According to rVV10+SOC, the (001) face of Au₆Ag₂Zn₃ intermetallic (C2/m) (10.3 Å film) has a work function of 4.80 eV.